* a-In2O3, O atom (bonded to 4 In; 3.74 Å from the defect) at interstitial H (charge +1; as a hydroxyl; nearest metals In at 2.9 Å, In at 2.9 Å, In at 2.9 Å, In at 3.1 Å and In at 3.1 Å): HSE06 on r2SCAN geometries (remark: such values missed their lab check; a learned potential made the glass) ¹⁷O QCC (C_Q) 2.74 MHz